Task: estimate the r2SCAN+rVV10//rev-vdW-DF2 result for the CHCCH* fragmentation step giving CHC* + CH* on a NiSi(111) slab with an Ni/Si mixed termination (remark: not checked against measurements).
Answer: reaction energy relative to isolated adsorbed species, without coadsorbate interactions 0.72 eV

Task: estimate the ωB97M-V//r2SCAN+rVV10 with a CCSD(T) cluster correction result for the etch step (*Si)3SiH + H2O(g) + H2O(g) → (*Si)3Si(OH) + H2(g) + H2O(g) (H2O replacing H, with a second H2O as the proton's relay) on Si(111), with one H on each top Si atom (1.15 nm² cell) (remark: not checked against measurements).
Answer: E$_{coads}$ of both molecules before reaction (negative if bound) -0.46 eV, ΔE$_{rxn}$ (separated reactants → separated products) -0.53 eV, reaction energy to the adsorbed products, referenced to the separated reactants, excluding desorption -0.85 eV and desorption energy (E$_{des}$) of both product molecules 0.32 eV